Within r²SCAN+rVV10, a surface Ta atom (bonded to 5 N, and to O of the adsorbate; 0.1 Å below the adsorbate-free surface's top heavy atom; one of 4 alike) beside intact adsorbed RuO4 on distorted cubic TaN(100) without adsorbates (0.65 nm⁻² coverage) (remark: the thin slab distorts; the surface is metastable, as it has a lower form; partly dissociated, with a bond stretched by over 18%; may be in another magnetic state; a bond of the surface opens) is found to have a shortest Ta–N bond length of 2.19 Å, a max. Ta-N bond distance of 2.70 Å and a Ta–O bond length to the adsorbate of 1.81 Å.